compound & space group & theory & result \\
\hline
BaNi₂Sc₈O₁₅ & Cmc2₁, orthorhombic & r2SCAN+U & percentage of the positive CTE contribution offset by negative-Grüneisen modes at 300 K (r2SCAN+U) 0.00 %; average linear thermal expansivity at T = 300 K from a full QHA calculation with r2SCAN+U 8.0 ppm/°C \\
popovite (Cu₅O₂(AsO₄)₂) & - & r2SCAN+U & percentage of the positive CTE contribution offset by negative-Grüneisen modes at 300 K (r2SCAN+U) 0.00 %; average linear thermal expansivity at T = 300 K from a full QHA calculation with r2SCAN+U 11.2 ppm/°C; Eα² at 300 K (Young's modulus E, mean linear CTE α from r2SCAN+U) 12.7 J/(m³ K²) \\
Y₄NiMn₃O₁₂ & P1̄, triclinic & r2SCAN+U & percentage of the positive CTE contribution offset by negative-Grüneisen modes at 300 K (r2SCAN+U) 0.00 %; average linear thermal expansivity at T = 300 K from a full QHA calculation with r2SCAN+U 8.2 ppm/°C \\
CuV₆O₁₅ & P1, triclinic & r2SCAN+U & percentage of the positive CTE contribution offset by negative-Grüneisen modes at 300 K (r2SCAN+U) 5 %; average linear thermal expansivity at T = 300 K from a full QHA calculation with r2SCAN+U 7.0 ppm/°C \\
NiSnF6 & R-3 & r2SCAN+U & percentage of the positive CTE contribution offset by negative-Grüneisen modes at 300 K (r2SCAN+U) 0.00 %; r2SCAN+U linear expansion coefficient α_L along the direction of greatest thermal expansion at 300 K 34.8 ppm/°C; r2SCAN+U minimum linear CTE over all directions at 300 K 0.5 ppm/°C; lowest axial thermal expansivity at 300 K from r2SCAN with a Hubbard U correction 0.5 ppm/°C \\
BaCu3O4 & Cmmm & r2SCAN+U & percentage of the positive CTE contribution offset by negative-Grüneisen modes at 300 K (r2SCAN+U) 0.00 %; average linear thermal expansivity at T = 300 K from a full QHA calculation with r2SCAN+U 11.8 ppm/°C; adiabatic-to-isothermal elastic relaxation strength at 300 K calculated with r2SCAN+U 9.36 parts per thousand \\
NiHfF₆ & R3̄, rhombohedral & r2SCAN+U & percentage of the positive CTE contribution offset by negative-Grüneisen modes at 300 K (r2SCAN+U) 7 %; r2SCAN+U linear expansion coefficient α_L along the direction of greatest thermal expansion at 300 K 61.1 ppm/°C; r2SCAN+U minimum linear CTE over all directions at 300 K -11.1 ppm/°C; lowest axial thermal expansivity at 300 K from r2SCAN with a Hubbard U correction -11.1 ppm/°C \\
CrGeO₄ & I4₁md, tetragonal & r2SCAN+U & percentage of the positive CTE contribution offset by negative-Grüneisen modes at 300 K (r2SCAN+U) 0.00 %; average linear thermal expansivity at T = 300 K from a full QHA calculation with r2SCAN+U 5.9 ppm/°C \\
orthorhombic perovskite CaCrO₃ & - & r2SCAN+U & percentage of the positive CTE contribution offset by negative-Grüneisen modes at 300 K (r2SCAN+U) 0.00 %; average linear thermal expansivity at T = 300 K from a full QHA calculation with r2SCAN+U 9.1 ppm/°C \\
Mg2NiTa2O8 & C2/c & r2SCAN+U & percentage of the positive CTE contribution offset by negative-Grüneisen modes at 300 K (r2SCAN+U) 0.00 %; average linear thermal expansivity at T = 300 K from a full QHA calculation with r2SCAN+U 7.7 ppm/°C \\